First-principles data

compound  system  functional  remark  result
reaction AlH(Cp)* → AlH* + (Cp)* on Al-terminated θ-CuAl2(001)  -  RPBE//rev-vdW-DF2  -  forward barrier Ea,fwd, referenced to the adsorbed reactant 0.56 eV
surface reaction CH2CCHCCH(a) → CH2CCHC(a) + CH(a) on NiSi(010) terminated by both Ni and Si atoms (cell with b < a < c)  -  RPBE//rev-vdW-DF2  -  forward barrier Ea,fwd, referenced to the adsorbed reactant 1.62 eV; transition-state level on the energy profile, with the gas-phase reactant as zero -1.45 eV
dissociation step *CHCN → *CH + *CN on the (111) facet of Cu  -  rev-vdW-DF2  this method missed its lab check  forward barrier Ea,fwd, referenced to the adsorbed reactant 1.51 eV
Co(0001)-mediated conversion of the SiOC(CH3)(CHC(CH3)(O)) adsorbate to acetylacetonate and Si adspecies  acac: acetylacetonate  r²SCAN+rVV10//rev-vdW-DF2  the same calculation in rev-vdW-DF2 missed its lab check  forward barrier Ea,fwd, referenced to the adsorbed reactant 0.42 eV
SiHCl_ads → SiCl_ads + H_ads on silicon-terminated Mo3Si(110)  -  r²SCAN+rVV10//rev-vdW-DF2  the same calculation in rev-vdW-DF2 missed its lab check; the top lies below the separated reactants or products  forward barrier Ea,fwd, referenced to the adsorbed reactant 0.16 eV
the reaction Ti(N(CH3)2)2(NH2)Cl2* → Ti(N(CH3)2)2Cl2* + NH2* on N/Ti-terminated TiN(100)  -  optB88-vdW//rev-vdW-DF2  the same calculation in rev-vdW-DF2 missed its lab check  forward barrier Ea,fwd, referenced to the adsorbed reactant 1.13 eV
the reaction Si(CH3)2(N(C(CH3)(NCH3))(CH3))* → Me-amd* + Si(CH3)2* on Ni(111)  Me-amd: N,N'-dimethylacetamidinate  r²SCAN+rVV10//rev-vdW-DF2  the same calculation in rev-vdW-DF2 missed its lab check  forward barrier Ea,fwd, referenced to the adsorbed reactant 0.37 eV
surface step cyclo[CCHCHCHCHCH]* → cyclo[CCCHCHCHCH]* + H* on the Ru/Si-terminated CsCl-type RuSi(110) surface  -  optB88-vdW//rev-vdW-DF2  the same calculation in rev-vdW-DF2 missed its lab check  forward barrier Ea,fwd, referenced to the adsorbed reactant 0.96 eV
reaction cyclo[C(CH(CH3)2)CHCH2C(CH3)CHCH]* → cymene* + H* on Ru(10-11)  cymene: p-cymene  optB88-vdW//rev-vdW-DF2  the same calculation in rev-vdW-DF2 missed its lab check; the saddle is mainly another motion than the bond's breaking  forward barrier Ea,fwd, referenced to the adsorbed reactant 0.40 eV
*Co(PF3)4 → *Co(PF3)3 + *PF3 on the Si-terminated (111) facet of CoSi2  -  optB88-vdW//rev-vdW-DF2  the same calculation in rev-vdW-DF2 missed its lab check; the surface itself rearranges; the saddle is mainly another motion than the bond's breaking  forward barrier Ea,fwd, referenced to the adsorbed reactant 0.58 eV
the reaction Al(CH3CH(CH2)CH3)F* → Al(CH3CH(CH2)CH3)* + F* on Al-terminated Al3Ta(110)  -  RPBE//rev-vdW-DF2  the top lies below the separated reactants or products  forward barrier Ea,fwd, referenced to the adsorbed reactant 0.51 eV
the reaction Al(C2H5)2(MeCp)* → Al(C2H5)2* + (MeCp)* on Al/Sc-terminated Al3Sc(111)  -  r²SCAN+rVV10//rev-vdW-DF2  the same calculation in rev-vdW-DF2 missed its lab check  forward barrier Ea,fwd, referenced to the adsorbed reactant 0.18 eV; transition-state level on the energy profile, with the gas-phase reactant as zero -1.47 eV
reaction SiBr* → Br* + Si* on Si-terminated hexagonal MoSi2(10-11)  -  optB88-vdW//rev-vdW-DF2  the same calculation in rev-vdW-DF2 missed its lab check  forward barrier Ea,fwd, referenced to the adsorbed reactant 0.54 eV
dissociation step *CH2CNC → *CH2C + *CN on the (111) facet of Ir  -  r²SCAN+rVV10//rev-vdW-DF2  the same calculation in rev-vdW-DF2 missed its lab check  forward barrier Ea,fwd, referenced to the adsorbed reactant 0.67 eV
the reaction CH3C* → CH3* + C* on Mo/N-terminated β-Mo2N(001)  -  RPBE//rev-vdW-DF2  -  forward barrier Ea,fwd, referenced to the adsorbed reactant 0.77 eV
reaction Rh(C2H4)2(Cp)* → Rh(cyclo[CCHCHCHCH])(C2H4)2* + H* on Rh(211)  -  RPBE//rev-vdW-DF2  the barrier may be far too high, as the path may not begin at the reactant's lowest pose; only an estimate, as no saddle converged  forward barrier Ea,fwd, referenced to the adsorbed reactant 0.66 eV; transition-state level on the energy profile, with the gas-phase reactant as zero 0.39 eV
scission of CH3NCH* into CH3NC* and H* on the (100) face of the δ phase of Ni2Si terminated by Ni (axes b < a < c)  -  RPBE//rev-vdW-DF2  -  forward barrier Ea,fwd, referenced to the adsorbed reactant 1.12 eV
surface reaction HF(ads) → F(ads) + H(ads) on Al/Ni-terminated NiAl(110)  -  RPBE//rev-vdW-DF2  -  forward barrier Ea,fwd, referenced to the adsorbed reactant 0.24 eV; transition-state level on the energy profile, with the gas-phase reactant as zero 0.23 eV
dissociation of adsorbed SiH2I2 into adsorbed SiHI2 and H on Mo(111)  -  RPBE//rev-vdW-DF2  the path may rise further; it probably has a faster way to split; only an estimate, as no saddle converged  forward barrier Ea,fwd, referenced to the adsorbed reactant 0.12 eV; transition-state level on the energy profile, with the gas-phase reactant as zero -0.08 eV
reaction chain-C6* → CCCCC* + C* on Si-terminated MnP-type RhSi(011) (axes b < a < c)  chain-C6: a chain of bare carbon atoms  optB88-vdW//rev-vdW-DF2  the same calculation in rev-vdW-DF2 missed its lab check  forward barrier Ea,fwd, referenced to the adsorbed reactant 2.11 eV
reaction Al(N(CH3)2)2(EtCp)* → Al(N(CH3)2)(EtCp)* + N(CH3)2* on Al/Co-terminated CoAl(110)  -  optB88-vdW//rev-vdW-DF2  the same calculation in rev-vdW-DF2 missed its lab check  forward barrier Ea,fwd, referenced to the adsorbed reactant 0.99 eV; transition-state level on the energy profile, with the gas-phase reactant as zero -2.22 eV
breakdown of Rh(CH2CHCH2)3 already adsorbed on Al/Rh-terminated RhAl(110) into Rh(CH2CHCH2)2* and CH2CHCH2*  -  optB88-vdW//rev-vdW-DF2  the same calculation in rev-vdW-DF2 missed its lab check; only an estimate, as no saddle converged  forward barrier Ea,fwd, referenced to the adsorbed reactant 0.78 eV; transition-state level on the energy profile, with the gas-phase reactant as zero -0.03 eV
cleavage of hydrogen from surface-bound CH3O, with HCHO and H both staying adsorbed, on tetragonal WSi2(112) terminated by silicon  -  rev-vdW-DF2  this method missed its lab check  forward barrier Ea,fwd, referenced to the adsorbed reactant 1.74 eV
HBr* → Br* + H* on Al-terminated Al3Ti(110)  -  rev-vdW-DF2  this method missed its lab check  forward barrier Ea,fwd, referenced to the adsorbed reactant 0.05 eV; transition-state level on the energy profile, with the gas-phase reactant as zero -0.23 eV